Calculations on In3GaP4 in P-43m, No. 215 with r²SCAN yield a number of electrons in occupied 3p states per P atom of 3.8 and a P 3p-band center vs. VBM (occupied states) of -2.63 eV.
Calculations on RaBiPtO6 in P312, No. 149 with r²SCAN yield a number of electrons in occupied 6s states per Bi atom of 1.1, a Bi 6s-band center vs. VBM (occupied states) of -9.07 eV, a number of electrons in occupied 6p states per Bi atom of 1.1, a Bi 6p-band center vs. VBM (occupied states) of -4.36 eV, a number of electrons in occupied 5d states per Pt atom of 7.3 and a Pt 5d-band center vs. VBM (occupied states) of -4.51 eV.
With r²SCAN, we obtain for NiRuZnAl in Pmmm, No. 47 a number of electrons in occupied 3d states per Ni atom of 9.0, an occupied Ni 3d band centre relative to E_F of -1.56 eV, a number of electrons in occupied 4d states per Ru atom of 7.8, an occupied Ru 4d band centre relative to E_F of -2.22 eV, a number of electrons in occupied 3d states per Zn atom of 9.9 and an occupied Zn 3d band centre relative to E_F of -7.08 eV.
Calculations on Ca9Y3Co4O24 in P1, No. 1 with r²SCAN+U yield a number of electrons in occupied 4d states per Y atom of 1.2, an Y 4d-band center vs. VBM (occupied states) of -2.55 eV, a number of electrons in occupied 3d states per Co atom of 6.8, a Co 3d-band center vs. VBM (occupied states) of -4.64 eV, a number of electrons in occupied 2p states per O atom of 5.0 and an O 2p-band center vs. VBM (occupied states) of -2.08 eV.
With r²SCAN+rVV10, we obtain for Na3MnPu2Se6 in C2/m, No. 12 a number of electrons in occupied 3d states per Mn atom of 5.3, an occupied Mn 3d band centre relative to E_F of -3.34 eV, a number of electrons in occupied 6d states per Pu atom of 2.2, a number of electrons in occupied 5f states per Pu atom of 5.2, an occupied Pu 5f band centre relative to E_F of -1.40 eV and a number of electrons in occupied 4p states per Se atom of 4.7.
Calculations on Ac2O2(CN2) in P-3m1 with r²SCAN yield a number of electrons in occupied 6d states per Ac atom of 1.1, an Ac 6d-band center vs. VBM (occupied states) of -2.18 eV, a number of electrons in occupied 5f states per Ac atom of 0.4, an Ac 5f-band center vs. VBM (occupied states) of -1.64 eV, a number of electrons in occupied 2p states per C atom of 1.9 and a C 2p-band center vs. VBM (occupied states) of -4.38 eV.
With r²SCAN, we obtain for Sc2Rh2GaAl3 in Cm a number of electrons in occupied 3d states per Sc atom of 1.7, an occupied Sc 3d band centre relative to E_F of -2.08 eV, a number of electrons in occupied 4d states per Rh atom of 8.5, an occupied Rh 4d band centre relative to E_F of -2.89 eV, a number of electrons in occupied 4s states per Ga atom of 1.1 and an occupied Ga 4s band centre relative to E_F of -6.91 eV.
Calculations on C7H13BCl3NTi in P2_1, No. 4 with r²SCAN+rVV10 yield a number of electrons in occupied 2p states per B atom of 1.7, a B 2p-band center vs. VBM (occupied states) of -3.78 eV, a number of electrons in occupied 2p states per C atom of 3.1, a C 2p-band center vs. VBM (occupied states) of -4.69 eV, a number of electrons in occupied 3p states per Cl atom of 5.4 and a Cl 3p-band center vs. VBM (occupied states) of -2.84 eV.
With r²SCAN, we obtain for YIrGe in P-62m a number of electrons in occupied 4p states per Ge atom of 3.0 and an occupied Ge 4p band centre relative to E_F of -3.13 eV.
With r²SCAN+rVV10, we obtain for PbInI2Cl in Cmcm, No. 63 a number of electrons in occupied 5p states per I atom of 5.2, an I 5p-band center vs. VBM (occupied states) of -1.79 eV, a number of electrons in occupied 3p states per Cl atom of 5.5 and a Cl 3p-band center vs. VBM (occupied states) of -2.94 eV.
With r²SCAN, we obtain for AgPdSe2 in R-3m, No. 166 a number of electrons in occupied 4d states per Ag atom of 9.8, an occupied Ag 4d band centre relative to E_F of -4.15 eV, a number of electrons in occupied 4d states per Pd atom of 8.9, an occupied Pd 4d band centre relative to E_F of -3.37 eV, a number of electrons in occupied 4p states per Se atom of 4.5 and an occupied Se 4p band centre relative to E_F of -3.65 eV.
With r²SCAN+rVV10, we obtain for GdBiO2I2 in P4mm, No. 99 a number of electrons in occupied 6p states per Bi atom of 1.5, a Bi 6p-band center vs. VBM (occupied states) of -3.98 eV, a number of electrons in occupied 2p states per O atom of 4.9, an O 2p-band center vs. VBM (occupied states) of -3.20 eV, a number of electrons in occupied 5p states per I atom of 5.3 and an I 5p-band center vs. VBM (occupied states) of -1.52 eV.